| Formula | Space group | System | Method | Remark | Result | measured |
|---|---|---|---|---|---|---|
| Cu₁₃Ge₂(001) | P1̄, No. 2 | - | DFT-r2SCAN | - | E_surf 1.2 J/m2 | - |
| YNi₆Ge₄(202̄1) | P6̄m2, No. 187 | - | RPBE | - | adsorption energy of atomic hydrogen at the GGA-RPBE level -0.72 eV; adsorption energy of atomic oxygen at the GGA-RPBE level -0.69 eV; RPBE adsorption energy difference E_ads(H) − E_ads(O) -0.02 eV | - |
| RuSb₇Te₁₆F₄₈ | P1, No. 1 | - | r²SCAN+rVV10 | - | mass per unit volume 4.90 g/cm3; energy above the convex hull of competing phases 94 meV atom⁻¹; cohesive energy per atom 3.48 eV per atom | - |
| Nd₄O₄Se₃(100) | Amm2, No. 38 | - | DFT-r2SCAN | - | adsorption energy of the undissociated H₂ molecule with the r²SCAN meta-GGA -0.12 eV | - |
| MgHg₂Se₃(100) | Imm2, No. 44 | - | DFT-r2SCAN | - | E_surf 0.3 J/m2 | - |
| TiSn₂O₄ | P4₂/mbc, No. 135 | compare: mixture | DFT (LDA) | - | DFT-LDA atomic volume 14.68 Å³/atom; E_f (LDA) -2.312 eV per atom | - |
| Hg₃In₂Se₆ | C2, No. 5 | - | DFT-HSE06 | - | calculated Eg^dir 1.09 eV | - |
| Cu2ZnSiSeS3 | P1 | (011) surface | DFT-r2SCAN | - | E_surf 0.5 J/m2 | - |
| MgTa₂N₃ | P6₃/mcm, No. 193 | dilute Si impurity | DFT-r2SCAN | - | solution energy of Si on the N site 4.88 eV; solution energy of Si on the N site at saturation 5.92 eV; relaxation volume of Si on the N site 13.7 Å^3 | - |
| HfNi₅ | F4̄3m, No. 216 | - | DFT-r2SCAN | - | formation enthalpy -0.3 eV per atom | - |
| TmAgSn | P6₃mc, No. 186 | neutral missing tin atom | r²SCAN+rVV10 | 4f moments left out | M_tot(with vacancy) − M_tot(pristine) 0.00 Bohr magnetons | - |
| Sc₄TlAl(101̄2) | P6̄m2, No. 187 | - | DFT-r2SCAN | - | E_surf 1.3 J/m2 | - |
| Sc17Ir6VO36 | P1 | - | DFT-r2SCAN | - | average volume per atom 12 Å³/atom | - |
| SrCu4Au8 | I4/mmm | (001) surface | DFT-r2SCAN | - | E_surf 1.1 J/m2 | - |
| CaZn₂As₂ | P3̄m1, No. 164 | - | a search for surface states (r²SCAN) | may differ on a face or cut of like energy | calculated extension of empty surface states into the gap from the conduction band edge 0.00 eV; calculated extent of occupied surface states into the band gap 0.00 eV; calculated total extent of surface states into the band gap 0.00 eV | - |
| MgCu₅ | F4̄3m, No. 216 | - | DFT-r2SCAN | - | compression modulus 123 GPa | - |
| Nb₇B₄C₄ | Immm, No. 71 | - | r²SCAN, harmonic | - | lowest Γ-point optical phonon frequency (r2SCAN, negative if imaginary) 90 cm-1; max. phonon frequency at q = 0 (r2SCAN, without NAC) 737 cm-1; min. cell-doubling phonon freq. (r2SCAN, imaginary as negative) 49 cm-1; r2SCAN imaginary soft-mode frequency (most negative value, 0 if none) 0 cm-1; highest phonon frequency calculated with r2SCAN 738 cm-1; first moment of the normalized r2SCAN phonon density of states 415 cm-1 | - |
| AgZnInSe₃(101) | C222₁, No. 20 | - | r²SCAN+rVV10 | - | E_surf 0.5 J/m2 | - |
| Fe₃TiO₆ | P1, No. 1 | - | r²SCAN+U | - | average volume per atom 10 Å³/atom | - |
| Er₂Os(001) | Pnma, No. 62 | - | DFT-r2SCAN | - | work function 3.2 eV | - |
| ScHf₅N₄ | C2/m, No. 12 | - | DFT-r2SCAN | - | total magnetic moment per atom 0.0 μB per atom | - |
| ZnMnGeO₄ | Pnma, No. 62 | - | DFT-HSE06 | - | static k value 11 | - |
| CaPbTe2 | Fd-3m | - | r²SCAN+rVV10 | - | formation enthalpy -1.2 eV per atom | - |
| MoCoB | Pnma, No. 62 | - | RPBE | - | adsorption energy of atomic hydrogen at the GGA-RPBE level -0.711 eV; RPBE-calculated adsorption energy E_ads for CO -1.80 eV; RPBE adsorption energy of H relative to that of CO 1.09 eV | - |
| MgZnSe₂ | P4̄m2, No. 115 | tin on the selenium site | the study of a defect (r²SCAN+rVV10, against HSE06's band edges) | - | defect formation energy (DFE) with EF at the center of the band gap, under defect-favoring growth conditions 2.90 eV | - |
| RbYO₂ | R3̄m, No. 166 | - | an optimally tuned hybrid (PBE-based) | - | tuned short-range exact-exchange admixture 26.1 %; ⟨r²⟩ − ⟨r⟩² of the Wannier function used for tuning 1.34 Å² | - |
| La2Ni4GeP3 | P4mm | (001) surface, no spin | DFT-r2SCAN | - | E_surf 1.2 J/m2 | - |
| VCo₄Ga₃ | I4/mmm, No. 139 | - | DFT-r2SCAN | the magnetic order is undecided | maximum atomic magnetic moment μ_max 1.05 Bohr magnetons; magnetisation μ0M 0.00 T; Fermi-level spin polarization magnitude 0.00 %; energy change from FM to the most stable non-FM ordering -3 meV per magnetic atom | - |
| MoIrSi | Pnma | - | DFT-r2SCAN | - | total magnetic moment per atom 0.0 μB per atom | - |
| hexagonal TiB₂ | - | dilute Pt impurity | DFT-r2SCAN | - | dissolution energy of platinum 2.75 eV; solution energy of Pt referenced to its chemical potential at saturation 3.18 eV; ΔV per Pt atom 3.2 Å^3 | - |
| Cr₅O₁₂ | Pbcn, No. 60 | - | r²SCAN+U | - | formation enthalpy -1.8 eV per atom | formation enthalpy -2935.1 kJ/mol, or -1.7894 eV/atom (298 K) |
| PtBiSb(110) | P2₁3, No. 198 | - | RPBE | perhaps lowered by a distortion | E_surf 0.6 J/m2 | - |